First-principles data

beta-Ga2O3 (space group C2/m), Li on Ga's site next to a vacancy of O, charge +2, spin 1, on the Ga site with 4 O at a mean 1.84 Å and the O site with 3 Ga at a mean 1.91 Å, about Cs symmetry, nucleus: O with 1 Li at 1.84 Å and 2 Ga at 1.89 to 2.02 Å, with the most spin, mean of 2 alike | HSE06 | isotropic ¹⁷O hyperfine coupling a: -29.0 MHz | axial ¹⁷O hyperfine coupling b (A∥ = a + 2b): -61.5 MHz | quadrupole coupling eQVzz/h of ¹⁷O: -12.0 MHz | field-gradient asymmetry η: 0.51 | net spin on the atom (in its Voronoi cell): 0.801 electrons | net s spin on the atom (in its PAW sphere): 0.013 electrons
ScAl7N8 (space group Cm), Sr on Al's site, an ordered alloy, on the 2a site with 4 N neighbours at a mean 1.91 Å | r²SCAN with HSE06 band edges (remark: a further charge may be stable; this method missed its lab check) | highest stable charge: 0.00 e | lowest stable charge: -1 e
vapor-phase protolysis WO2Cl2 + (CH3)2NNH2 -> WO2(CH3N(CH3)NH)Cl + HCl | ωB97X-D3(BJ) | W-Cl distance (reacting bond in the first reactant): 2.25 Å | W-Cl Mayer bond order (reacting bond in the first reactant): 1.09 | Hirshfeld charge on the W in the first reactant: 0.78 e | H-N distance (reacting bond in the second reactant): 1.01 Å | H-N Mayer bond order (reacting bond in the second reactant): 0.99
SiH$_{4}$ adsorbed on Si-terminated NiSi$_{2}$(111) precovered with 7.8 Cl per nm², periodic surface cell of 1.15 square nanometres | rev-vdW-DF2 | net Bader charge on the adsorbate: 0.01 e | work function change on adsorption: 0.00 eV | highest harmonic wavenumber of the adsorbate: 2181 cm-1
a-GaZnO (Ga:Zn = 1:5), mean spectrum of 8 random O atoms, sample 1, generated by quenching, no defect introduced, smeared by 1 eV, energy axis anchored to the peak position measured for ZnO | LAK with a full core hole on r²SCAN geometries (remark: such values missed their lab check; a learned potential made the glass) | onset of the O K-edge absorption (where the cross-section reaches 0.25 Mb): 532.34 eV | centroid of the O K-edge absorption (over 528 to 548 eV): 538.57 eV | peak energy of the O K-edge absorption (the only peak): 535.5 eV
conversion of adsorbed Pt(CH$_{2}$CHCH$_{2}$)$_{2}$ and adsorbed oxygen into adsorbed Pt(CH$_{2}$CHCH$_{2}$)(CH$_{2}$CHCH) and adsorbed OH on Pt(111) | harmonic transition-state theory on rev-vdW-DF2 (remark: this method missed its lab check on barriers) | log10 of the forward rate constant in s⁻¹ (200 °C, per site at unit coverages): 1.2 | log10 of the forward rate constant in s⁻¹ (300 °C, per site at unit coverages): 3.4 | log10 of the forward rate constant in s⁻¹ (400 °C, per site at unit coverages): 5.0 | log10 of the backward rate constant in s⁻¹ (300 °C, per site at unit coverages): 2.8
amorphous indium gallium zinc oxide with an atomic ratio of In:Ga:Zn = 2:3:1, Ga atom (bonded to 4 O; 3.75 Å from the defect) at interstitial H (charge -1; as H on metal; nearest metals In at 1.7 Å, In at 3.0 Å, Ga at 3.1 Å, Ga at 3.3 Å and Ga at 3.6 Å) | LAK on r²SCAN geometries (remark: such values missed their lab check; a learned potential made the glass; usually not the lowest form at this charge) | quadrupole coupling C_Q of ⁷¹Ga: 21.8 MHz
monoclinic As2Se3 (space group P21/c), Li on As's site, on the 4e site with 3 Se neighbours at a mean 2.42 Å | HSE06 | highest stable charge: 2 e | lowest stable charge: -2 e
a-InZnO (In:Zn = 1:2), O atom (bonded to 1 In and 3 Zn; 3.23 Å from the defect) at interstitial H (charge +1; as a hydroxyl; nearest metals Zn at 2.3 Å, Zn at 2.5 Å, In at 2.7 Å, In at 2.7 Å and In at 2.7 Å) | LAK on r²SCAN geometries (remark: such values missed their lab check; a learned potential made the glass) | quadrupole coupling C_Q of ¹⁷O: 1.47 MHz
Ti$_{3}$SiC$_{2}$ (space group P6$_{3}$/mmc), point defect Os$_{\mathrm{i}}$ | r2SCAN | Bader charge of Os: -2.05 e | magnetic moment of Os: 0 μB | relaxation volume: 13.4 Å³ | shortest Os-Si distance: 2.30 Å | shortest Os-Ti distance: 2.55 Å
short-circuited metal-insulator-metal stack (metal: Pt(111), insulator: wurtzite AlN(0001)), 8 cation planes thick, fcc Pt strained to fit the film, abrupt single-domain model, with 1/3 N added for each outermost cation at its top interface, polarized toward the top interface | TASK on r²SCAN+rVV10 geometries (remark: the same calculation in HSE06 missed its lab check; an electrode reconstructed) | electron barrier (interface that the polarization points away from): 4.39 eV | electron barrier (interface that the polarization points toward): 3.87 eV | hole barrier (interface that the polarization points away from): 1.61 eV | hole barrier (interface that the polarization points toward): 2.13 eV
reaction Rh(acac)(cod)* + O* → Rh(acac)* + cyclo[CH(O)CH2CH2CHCHCH2CH2CH]* on Rh(100), acac: acetylacetonate, cod: 1,5-cyclooctadiene | rev-vdW-DF2 (remark: this method missed its lab check; close to its periodic image, so may depend on the cell's size; only an estimate, as no saddle converged) | activation barrier from the separately adsorbed reactants: 2.26 eV
the gas-phase protolysis TaCl4I + HI → TaCl3I2 + HCl | PBE0-D3(BJ)//ωB97X-D3(BJ) (remark: the same calculation in ωB97M-V missed its lab check on transition metals' reaction enthalpies) | reaction enthalpy at 298 K: 9.5 kJ/mol
aqueous cleavage of the Si-O bond of Si(OH)3-OAl(OH)3⁻ (a cluster model of a silicate of Al) by acid hydrolysis with H3O⁺, 3 additional explicit H₂O, etchant at 1 mol L⁻¹, associative reaction path | ωB97M-V/SMD//B3LYP-D4 (remark: this method missed its lab check; includes the metal's uptake of water; the metal may hold too few waters; forms with a further bridge, which can be much lower, were left out) | Gibbs energy of the intermediate relative to the separated reactants (adduct, 25 °C): 45.7 kJ/mol | Gibbs energy of the second transition state relative to the separated reactants (Si-O breaks and 2 H transfers, 25 °C): 63.4 kJ/mol | Gibbs energy of the product complex relative to the separated reactants (25 °C): 1.8 kJ/mol
diffusion of the pair of substitutional S and a vacancy on Ni sites along the Σ5 (210)[001] symmetric tilt grain boundary in CsCl-type NiAl | PBEsol (remark: not checked against measurements; a path might leave an antisite behind; may depend on the cell's width; a lower path may exist) | migration barrier (along [001]): 1.37 eV | migration barrier in the easiest direction minus the bulk's: -1.33 eV | migration barrier in the easiest direction minus the bulk's, plus the segregation energy: -2.97 eV
surface reaction CoH(PF$_{3}$)$_{2}$_ads → Co(PF$_{3}$)$_{2}$_ads + H_ads on CoSi$_{2}$(110), Co/Si termination | RPBE//rev-vdW-DF2 | activation barrier from the adsorbed reactant: 0.36 eV
aqueous species Fe(C$_{5}$H$_{8}$NO$_{4}$)(OH)(H$_{2}$O)$_{3}$⁺, octahedral, sextet, ligand bound by 1 amine N and 1 carboxyl O, protonated at carboxyl O; ligand, in any protonation state: L-glutamate | B3LYP-D4/C-PCM with 12 explicit outer waters | mean bond length from Fe to the ligand's carboxyl O: 2.063 Å | mean bond length from Fe to the ligand's amine N: 2.161 Å | mean bond length from Fe to hydroxide: 1.897 Å | mean bond length from Fe to water: 2.087 Å | number of hydrogen bonds donated to the outer waters: 8 | number of hydrogen bonds accepted from the outer waters: 5
vacant O site near the interface of the HfO$_{2}$/SiO$_{2}$ stack on the (110) face of Si, SiO$_{2}$ side of interface 1 between the upper Si(110) surface and amorphous SiO$_{2}$, depth 0.2 Å, site coordinated to 2 Si | HSE06 (remark: one site in one model; one charge is only metastable; not converged with the cell's size; this method missed its lab check; includes rebonding) | mass-weighted displacement ΔQ between the charge states (0/-2): 20.0 amu^½ Å
α-Al$_{2}$O$_{3}$ (space group R-3c), Mg$_{\mathrm{Al}}$-Si$_{\mathrm{Al}}$ associate, charge +1, spin 1/2, about C1 symmetry, nucleus: Al with 6 O at 1.83 to 2.05 Å, 2.05 Å from the atom with the most spin | r²SCAN on HSE06 geometries (remark: the isotropic part lacks core polarization) | isotropic ²⁷Al hyperfine coupling a: -8.58 MHz | axial ²⁷Al hyperfine coupling b (A∥ = a + 2b): 0.58 MHz
HCOO on the (321) surface of molybdenum precovered with 7.2 chlorine atoms per nm², periodic surface cell of 1.11 square nanometres | rev-vdW-DF2 (remark: this method missed its lab check on clean surfaces) | formation energy (against H2O(g), CH4(g) and H2(g)): 0.71 eV | change in adsorption energy from the clean surface (positive if weaker): 1.14 eV
a-InZnO (In:Zn = 5:1), O atom (bonded to 1 In and 3 Zn; 2.87 Å from the defect) at an O vacancy holding two H (charge 0; as two H on metals; the missing O was bonded to 2 In and 1 Zn; nearest metals Zn at 1.9 Å, In at 2.2 Å, In at 2.4 Å, Zn at 3.2 Å and In at 3.4 Å) | LAK on r²SCAN geometries (remark: such values missed their lab check; a learned potential made the glass; the structure isn't a minimum in HSE06; the sign means little, as η is near 1) | quadrupole coupling C_Q of ¹⁷O: 2.41 MHz
polar orthorhombic (Pca21) HfO$_{2}$ with Ti on 6.25% of the cation sites, biaxially strained (0%) (001) film, single Hf$_{30}$Ti$_{2}$O$_{64}$ SQS, coherent polarization reversal through the tetragonal structure | r²SCAN+rVV10 | volume per cation site (at the transition state): 32.94 Å³ | calculated band gap (at the transition state): 3.7 eV
P replacing Al at the θ-CuAl$_{2}$(001)/WC-type TaN(0001) coincidence interface (Al-terminated CuAl$_{2}$, N-terminated TaN), 1 solute per 1.08 nm², 3:15 surface unit cell match, twist angle 15°, TaN strain 0.1% and -3.7% | RPBE (remark: the same calculation in r2SCAN missed its lab check; an idealized interface, with no sites tried inside the TaN; may depend strongly on the coverage; the conductor would break within itself first; the fracture surfaces are metastable) | Rice-Wang change in the work of separation per solute atom (negative if embrittling) (solute on the CuAl2 fracture surface): -1.09 eV
4H-SiC, C$_{\mathrm{Si}}$-C$_{\mathrm{i}}$ associate, 4H polytype, charge -1, spin 1/2, on the quasi-cubic site of Si, about Cs symmetry, nucleus: Si with 4 C at 1.83 to 1.89 Å, 2.67 Å from the atom with the most spin, mean of 2 alike | r²SCAN on HSE06 geometries (remark: the isotropic part lacks core polarization) | isotropic ²⁹Si hyperfine coupling a: -61.2 MHz | axial ²⁹Si hyperfine coupling b (A∥ = a + 2b): -4.14 MHz
clean silicon (111) surface with its 2×2 adatom–rest-atom reconstruction, surface Si atom (bonded to 3 Si, and to Cl of the adsorbate; 0.3 Å above the adsorbate-free surface's top heavy atom) beside reacted BCl3 (split into BCl2 (on Si) and Cl (on Si)), θ = 0.65 nm⁻² | r²SCAN on r²SCAN+rVV10 geometries (remark: the real surface's full reconstruction is left out; other products may be lower) | Bader charge of Si (ground state): 0.78 e | Bader charge of Si (with the core hole, counting its charge): -0.02 e
amorphous SiO2 with one OH group to six Si (modelled as Si36O75H6), one NO molecule, at one cell's bottleneck, centred 2.35 Å from the nearest atom of the undisturbed glass, closest contact N to O 2.58 Å | rev-vdW-DF2 on r²SCAN+rVV10 geometries (remark: not checked against measurements; the glass is a bond-switching model; the search can miss sites where the gas takes an electron or reacts) | barrier to permeation (highest point of the easiest path through the glass, relative to the free gas): 0.21 eV | barrier to diffusion (highest point of the easiest path through the glass, relative to the lowest site): 0.57 eV
an O vacancy with added N near the interface of amorphous ZrO2 on amorphous Al2O3, 0.1 Å into the amorphous Al2O3 from interface 1 | r2SCAN (remark: one site in one model; shallow levels aren't counted; the defect moves or rebonds away from this site; includes a wider rearrangement of the stack; a more oxidized form may be more stable; its depth differs with its charge) | stable charge with the Fermi level at the VBM of amorphous ZrO2: 5 e | stable charge with the Fermi level at the CBM of amorphous ZrO2: -1 e
Cl migration along the Σ9 (114)[1-10] symmetrical tilt grain boundary in fcc Cu | RPBE (remark: the same calculation in r2SCAN missed its lab check) | activation energy including any defect formation (along [1-10]): 0.93 eV | activation energy including any defect formation (along [22-1]): 1.26 eV
gas-phase proton-transfer reaction Ir(CH$_{3}$O)F$_{5}$ + CH$_{3}$OH → Ir(CH$_{3}$O)$_{2}$F$_{4}$ + HF | ωB97X-D3(BJ) | Ir-O distance (new bond in the first product): 1.88 Å | Ir-O Mayer bond order (new bond in the first product): 1.03 | Hirshfeld charge on the Ir in the first product: 0.71 e | H-F distance (new bond in the second product): 0.93 Å | H-F Mayer bond order (new bond in the second product): 0.97
reaction Ti(CH3)Cl3* → Ti(CH3)Cl2* + Cl* on Al-terminated γ-TiAl(110) precovered with 8.8 H per nm², periodic surface cell of 1.37 square nanometres | RPBE//rev-vdW-DF2 | activation barrier from the adsorbed reactant: 0.37 eV | energy of the transition state relative to the gas-phase reactant: -0.99 eV | energy of the transition state less that on the clean surface, both relative to the gas: -0.28 eV
amorphous Ga-Zn oxide (Ga:Zn = 1:1), O atom (bonded to 4 Zn; 2.91 Å from the defect) at an O vacancy (charge 0; the missing O was bonded to 1 Ga and 3 Zn; nearest metals Zn at 1.6 Å, Ga at 1.6 Å, Zn at 1.8 Å, Ga at 3.0 Å and Zn at 3.0 Å) | LAK on r²SCAN geometries (remark: such values missed their lab check; a learned potential made the glass) | quadrupole coupling C_Q of ¹⁷O: 2.86 MHz
O vacancy in the near-interface region of amorphous HfO$_{2}$ on a single WSe$_{2}$ layer, a-HfO$_{2}$ side, 6.3 Å from interface 1, site with 3 Hf nearest neighbors | HSE06+D3(BJ) (remark: one site in one model) | net spin moment (charge state +1): 1 μB | shortest distance across the vacancy, Hf-Hf (charge state +1): 3.14 Å | largest Hirshfeld spin of one atom, on Hf (charge state +1): 0.45 μB